Ba-Pt-Ni compound Ba6PtNi in P-31c / r2SCAN / density of states within about 0.4 eV of the Fermi energy: 0.834 states/eV per atom
Mg-Ag-Ga compound Mg3Ag2Ga9 in C2/m / r²SCAN+SOC (remark: doubtful) / density of states within about 0.4 eV of the Fermi energy: 0.250 states/eV per atom
Ca5Si2Bi in Fmmm, neutral bismuth antisite on the calcium site (9-fold site), calculated in a cell of 32 atoms / LDA / density of states within about 0.4 eV of the Fermi energy: 0.361 states/eV per atom
Fe-Rh-Ni compound FeRhNi2 in I4/mmm, neutral rhodium vacancy defect, calculated in a cell of 36 atoms / r²SCAN+rVV10 / density of states within about 0.4 eV of the Fermi energy: 0.639 states/eV per atom / spin polarization around the Fermi energy: -44.36 % / M_tot per cell: 47.74 μB / maximum site-projected spin moment: 3.260 μB
Ti3Cu3O in Fd-3m, F substituting for O, 1 in 4 / r²SCAN+rVV10 (remark: doubtful: the average over energy may be far from the value at the Fermi level itself, and can even change the other way) / density of states within about 0.4 eV of the Fermi energy: 0.907 states/eV per atom
Zr2Pd9Ge (zirconium palladium germanide) in P4/mmm, titanium-on-zirconium substitution, substitution level 1/4 / AM05 / density of states within about 0.4 eV of the Fermi energy: 0.266 states/eV per atom
Zr5CuSb3 in P63/mcm, neutral Sb-on-Cu antisite, 36-atom cell / WC / density of states within about 0.4 eV of the Fermi energy: 0.561 states/eV per atom
Ti-Ir-Al compound Ti2IrAl3 in P63/mmc / r2SCAN / density of states within about 0.4 eV of the Fermi energy: 0.591 states/eV per atom / spin polarization around the Fermi energy: 15.18 % / maximum site-projected spin moment: 1.016 μB